Compound; System; Method; Al-H distance in the transition state (breaking bond) [Å]; Magnitude of the transition state's imaginary frequency (rigid slab) [cm-1]; Net Bader charge on the adsorbate in the transition state [e]; Zero-point correction to the forward barrier [eV]
reaction AlH(CH3)2* → Al(CH3)2* + H* on Al-terminated RuAl(100) precovered with 2.5 Me-amd per nm²; 1.61 nm² cell, Me-amd: N,N'-dimethylacetamidinate; rev-vdW-DF2; 3.79; 219; -0.47; -0.09